First-principles data

ωB97X-D3(BJ) predicts that gaseous GeH3(iBu)⁺ (doublet, cation of: isobutylgermane) has an energy of zero-point vibrations of 3.890 eV. LAK on r2SCAN geometries gives a Ga atom (bonded to 5 O; 2.41 Å from the defect) at interstitial H (charge -1; as a hydroxyl; nearest metals Ga at 2.4 Å, In at 2.5 Å, In at 2.8 Å, Ga at 2.9 Å and Ga at 3.0 Å) in non-crystalline In-Ga oxide of metal composition In:Ga = 1:2 (remark: such values missed their lab check; a learned potential made the glass; it may ionize in a larger cell; metals trap two of the electrons, and in HSE06 such forms are almost never as stable as charge +1) a ⁷¹Ga C_Q of -21.3 MHz. r2SCAN ΔSCF on r2SCAN+rVV10 geometries predicts that a Si atom (in C4H13N2Si; bonded to H and 2 N, and to O of the surface) of the adsorbed product of the step O-H* + SiH(NMe2)3 → O-SiH(NMe2)2* + HNMe2 on α-cristobalite SiO2(101) with 4.9 single silanols per nm² (coverage 0.61 per nm²) (remark: not checked against measurements; the product may have lower forms) has a core-level Si 2p3/2 binding-energy shift (relative to Si bonded to H and 3 N in gaseous SiH(NMe2)3) of 1.14 eV, an initial-state part of the Si 2p3/2 shift (relative to Si bonded to H and 3 N in gaseous SiH(NMe2)3) of 1.54 eV and a final-state (screening) part of the Si 2p3/2 shift (relative to Si bonded to H and 3 N in gaseous SiH(NMe2)3) of -0.40 eV. HSE06 (relaxed in HSE06) predicts that a peroxide-type STH defect (q = +2) in a-InGaZnO4 (low density, 5.53 g cm⁻³) (on atoms within a few Å of an O site at the top of the valence band, originally bonded to Zn at 1.92 Å, Zn at 1.93 Å, Zn at 2.03 Å, In at 2.13 Å, Fermi level at the conduction band minimum, against the perfect film) (remark: a learned potential made the glass; not checked against measurements, and a related check on crystals missed; one site in one model) has an E_form, charge state +2 of 3.84 eV. r2SCAN+rVV10 gives the 8-formula-unit anatase TiO2 cell containing 2 Nd_Ti and 1 oxygen vacancy (V_O) (most favorable arrangement found, P1 symmetry, no external stress) (remark: not checked against measurements; the anatase cell is probably only metastable; the anatase cell is partly reconstructed) an ECN of Nd of 6.3, a maximum neodymium offset with respect to its site in the ideal structure of 0.88 angstrom and a maximum oxygen offset with respect to its site in the ideal structure of 1.41 angstrom. harmonic transition-state theory on optB88-vdW//rev-vdW-DF2 gives Mo(CH2CHCH2)4* → Mo(CH2CHCH2)3* + CH2CHCH2* on Mo(110) (remark: the same calculation in rev-vdW-DF2 missed its lab check on barriers) a decadic logarithm of the forward rate coefficient in s⁻¹ at 200 °C of 6.5, a decadic logarithm of the forward rate coefficient in s⁻¹ at 300 °C of 7.6, a decadic logarithm of the forward rate coefficient in s⁻¹ at 400 °C of 8.4, a 300 °C reverse rate constant per site at unit coverages, log10(k/s⁻¹) of -28.5 and a log10 of the reactive sticking coefficient at 300 °C of 0.0. optB88-vdW//rev-vdW-DF2 gives the reaction CH2CCCHCHCH* → CH2CCCHCHC* + H* on Al/Ir-terminated IrAl(110) (remark: not checked against measurements) a ΔEr (each adsorbed species calculated separately) of -0.02 eV. r2SCAN-D4/SMD//B3LYP-D4 with no outer waters gives the aqueous ligand substitution [Ge(OH)4] + C3H6O3 → [Ge(C3H4O3)(OH)2(H2O)] + H2O (ligand, in any protonation state: L-lactate) (remark: not checked against measurements, and ωB97M-V/SMD's mean absolute error on binding constants is 8.1 log units) a log10(Keq) at T = 25 °C of -0.2.